Compound; Case; Method; Remark; Result
gaseous Mo(CO)3(PH3)⁺; doublet, cation of: tricarbonyl(phosphine)molybdenum; r2SCAN-D4//ωB97X-D3(BJ); -; electronic energy of the quartet relative to the doublet 0.50 eV
amorphous In-Zn oxide (In:Zn = 1:3); "O atom (bonded to 2 In and 2 Zn; 3.58 Å from the defect) at an O vacancy (charge 0; the missing O was bonded to 1 In and 3 Zn; nearest metals Zn at 1.7 Å, In at 1.9 Å, Zn at 1.9 Å, Zn at 2.2 Å and Zn at 3.0 Å)"; HSE06 on r2SCAN geometries; "such values missed their lab check; a learned potential made the glass; it may ionize in a larger cell; the sign means little, as η is near 1"; ¹⁷O QCC (C_Q) 3.90 MHz